Computed values

Task: estimate the r2SCAN meta-GGA result for Fe5Ge3B (P63/mcm).
Answer: E_f 0.03 eV/atom

Q: What does r2SCAN meta-GGA give for RuTaO4 (P-421m)?
A: The E_f is -2.23 eV/atom.

Q: What does r2SCAN meta-GGA give for CrMgPt2 (No. 123)?
A: The E_f is -0.61 eV/atom.

Task: estimate the HSE06 hybrid DFT result for CaCo7F16 (No. 97).
Answer: E_f -2.65 eV/atom

Q: What does r2SCAN meta-GGA give for AcLi3N2 (No. 206)?
A: The E_f is -0.71 eV/atom.

Q: What does r2SCAN meta-GGA give for B2BeP4Si (No. 82)?
A: The E_f is -0.39 eV/atom.

Task: estimate the r2SCAN meta-GGA result for promethium hexaboride (No. 221).
Answer: E_f -0.54 eV/atom

Q: What does HSE06 hybrid DFT give for La6Sc4Al5SiO23N (C2)?
A: The E_f is -3.40 eV/atom.

Q: What does r²SCAN+rVV10 give for Ga4GeSiTe4 (P3m1)?
A: The E_f is -0.32 eV/atom.

Q: What does r2SCAN meta-GGA give for Ni11Th2Zn6 (No. 166)?
A: The E_f is -0.27 eV/atom.

Q: What does HSE06 hybrid DFT give for Ba2ScAlO5 (P63/mmc)?
A: The E_f is -3.20 eV/atom.

Task: estimate the r2SCAN meta-GGA result for H12HgMg6 (No. 148).
Answer: E_f -0.18 eV/atom

Task: estimate the r2SCAN meta-GGA result for La12Nb4O27Se (No. 1).
Answer: E_f -3.49 eV/atom

Task: estimate the r²SCAN+U result for FeNbO4 (C2/m).
Answer: E_f -2.47 eV/atom

Q: What does r²SCANh give for Ga24In7P32Re (No. 215)?
A: The E_f is -0.46 eV/atom.

Q: What does r2SCAN meta-GGA give for C16N3Ti20 (No. 83) (spin polarisation off)?
A: The E_f is -1.16 eV/atom.